## ordered CeI₁.₅Cl₁.₅ [P6̄]
r²SCAN+U results
per-atom electron population of the occupied Ce(5d) states: 1.6
per-atom electron population of the occupied Ce(4f) states: 1.2
VBM-referenced center of mass of the occupied Ce 4f partial DOS: -0.23 eV
per-atom electron population of the occupied I(5p) states: 5.2
VBM-referenced center of mass of the occupied I 5p partial DOS: -1.49 eV
per-atom electron population of the occupied Cl(3p) states: 5.4

## Mo₁₁V [Immm]
DFT (r2SCAN) results
per-atom electron population of the occupied V(3d) states: 3.8
mean energy of the filled vanadium 3d states measured from the Fermi level: -1.95 eV
per-atom electron population of the occupied Mo(4d) states: 5.2
mean energy of the filled molybdenum 4d states measured from the Fermi level: -2.88 eV

## TlNa₂KF₆ [R3]
DFT (r2SCAN) results
per-atom electron population of the occupied F(2p) states: 5.7
VBM-referenced center of mass of the occupied F 2p partial DOS: -0.96 eV

## PtMoZrHf [P4mm]
DFT (r2SCAN) results
per-atom electron population of the occupied Pt(5d) states: 8.9
mean energy of the filled platinum 5d states measured from the Fermi level: -4.00 eV

## Ga₂Pt₈Sb [C2/m]
DFT (r2SCAN) results
per-atom electron population of the occupied Sb(5s) states: 1.6
mean energy of the filled antimony 5s states measured from the Fermi level: -10.49 eV
per-atom electron population of the occupied Sb(5p) states: 3.1
mean energy of the filled antimony 5p states measured from the Fermi level: -5.14 eV

## Sn₂Sc₄CN [P3̄m1]
DFT (r2SCAN) results
per-atom electron population of the occupied Sc(3d) states: 1.7
mean energy of the filled scandium 3d states measured from the Fermi level: -2.43 eV
per-atom electron population of the occupied Sn(5s) states: 1.5
mean energy of the filled tin 5s states measured from the Fermi level: -7.27 eV
per-atom electron population of the occupied Sn(5p) states: 2.9
mean energy of the filled tin 5p states measured from the Fermi level: -2.64 eV

## KHgF2 [Pm]
DFT (r2SCAN) results
per-atom electron population of the occupied K(3p) states: 6.0
VBM-referenced center of mass of the occupied K 3p partial DOS: -11.08 eV
per-atom electron population of the occupied Hg(5d) states: 9.9
VBM-referenced center of mass of the occupied Hg 5d partial DOS: -4.85 eV
per-atom electron population of the occupied F(2p) states: 5.8
VBM-referenced center of mass of the occupied F 2p partial DOS: -2.10 eV

## Al₃PdIr₂Zr₃ [P6̄2m]
DFT (r2SCAN) results
per-atom electron population of the occupied Zr(4d) states: 3.0
mean energy of the filled zirconium 4d states measured from the Fermi level: -2.74 eV
per-atom electron population of the occupied Ir(5d) states: 8.0
mean energy of the filled iridium 5d states measured from the Fermi level: -3.25 eV
per-atom electron population of the occupied Pd(4d) states: 9.3
mean energy of the filled palladium 4d states measured from the Fermi level: -4.27 eV